Calculated properties

Formula; System; Theory; Remark; Result
surface-bound O atom on the Al-terminated Al3Ti(110) slab; most favorable site of the most weakly adsorbed atom at a surface coverage of 10.0 O atoms per nm² (7 per supercell), the rest left on the surface; rev-vdW-DF2; "the layer reconstructs the surface, and other reconstructions may be lower; metastable, as a structure with one of the layer's atoms under the surface lies lower"; "height of O above the clean surface's top atoms -0.13 Å; distance from O to the nearest Al 1.79 Å; distance from O to the nearest Ti 1.97 Å; distance from O to the nearest other O of the layer 2.86 Å; Bader charge of O -1.57 e"
O in place of one Ti atom 4.6 Å below the Si/Ti-terminated C54-TiSi2(131) surface; axes a < b < c, O relaxes off the site; rev-vdW-DF2; -; "height of O above the clean surface's top atoms -4.41 Å; displacement of O from the lattice site 1.45 Å; distance from O to the nearest Si 1.76 Å; distance from O to the nearest Ti 2.08 Å; Bader charge of O -1.58 e; largest displacement of a host atom 0.36 Å"
atomic oxygen adsorbed on the Ni–Si-terminated (111) surface of NiSi; axes b < a < c, the most weakly bound atom of an adsorbed layer of 10.4 O atoms/nm² (8 per cell), with the others left on the surface, most stable site; rev-vdW-DF2; the layer reconstructs the surface, and other reconstructions may be lower; "height of O above the clean surface's top atoms 1.04 Å; distance from O to the nearest Si 1.72 Å; distance from O to the nearest other O of the layer 2.61 Å; Bader charge of O -1.51 e"
interstitial O in the Ru(0001) subsurface; O areal density 1.7 nm⁻², energetically preferred site in the top 2.15 Å of the solid; rev-vdW-DF2; -; "height of O above the clean surface's top atoms -1.11 Å; distance from O to the nearest Ru 1.85 Å; Bader charge of O -0.87 e"
subsurface interstitial O under the Si-terminated tetragonal MoSi2(112) surface; 1.2 O atoms/nm², most stable site 2.15 to 4.3 Å deep; rev-vdW-DF2; -; "height of O above the clean surface's top atoms -3.44 Å; distance from O to the nearest Si 1.80 Å; distance from O to the nearest Mo 2.03 Å; Bader charge of O -1.57 e"
interstitial O in the Rh(111) subsurface; O coverage 10.6 atoms/nm² (6 per cell), most weakly bound atom at its most stable subsurface site within 2.15 Å of the surface, the rest staying adsorbed; rev-vdW-DF2; -; "height of O above the clean surface's top atoms -0.50 Å; distance from O to the nearest Rh 1.91 Å; distance from O to the nearest other O of the layer 2.60 Å; Bader charge of O -0.84 e"
surface-bound O atom on the Si-terminated NiSi2(111) slab; O at 2.0 at./nm², strongest binding site; rev-vdW-DF2; -; "height of O above the clean surface's top atoms 1.15 Å; distance from O to the nearest Si 1.61 Å; Bader charge of O -1.31 e"
the transition state for diffusion of O into the Cu(111) surface; 2.0 O atoms/nm², between its most stable site on the surface and that up to 2.15 Å deep; rev-vdW-DF2; -; "height of O above the clean surface's top atoms -0.16 Å; distance from O to the nearest Cu 1.82 Å; Bader charge of O -1.03 e"
O in place of one Si atom 4.2 Å below the Si-terminated TaSi2(10-12) surface; O relaxes off the site; rev-vdW-DF2; -; "height of O above the clean surface's top atoms -3.14 Å; displacement of O from the lattice site 1.26 Å; distance from O to the nearest Si 1.80 Å; distance from O to the nearest Ta 2.01 Å; Bader charge of O -1.37 e; largest displacement of a host atom 0.20 Å"
single O-for-Ta substitution 3.3 Å deep in the N-terminated ε-TaN(10-11) slab; relaxed O position: off-site; rev-vdW-DF2; metastable, as the impurity lies over 1 eV lower away from the site; "height of O above the clean surface's top atoms -2.67 Å; displacement of O from the lattice site 1.79 Å; distance from O to the nearest Ta 1.92 Å; Bader charge of O -1.08 e; largest displacement of a host atom 0.25 Å"
O_Co defect 2.1 Å beneath the Al/Co-terminated (110) surface of CoAl; relaxed O position: off-site; rev-vdW-DF2; metastable, as the impurity lies over 1 eV lower away from the site; "height of O above the clean surface's top atoms -2.06 Å; displacement of O from the lattice site 1.13 Å; distance from O to the nearest Co 1.94 Å; distance from O to the nearest Al 1.97 Å; Bader charge of O -1.64 e; largest displacement of a host atom 0.23 Å"
single O-for-Al substitution 4.2 Å under the mixed Al–Ru termination of RuAl(110); relaxed O position: off-site; rev-vdW-DF2; -; "height of O above the clean surface's top atoms -5.20 Å; displacement of O from the lattice site 1.38 Å; distance from O to the nearest Al 1.83 Å; distance from O to the nearest Ru 2.11 Å; Bader charge of O -1.17 e; largest displacement of a host atom 0.21 Å"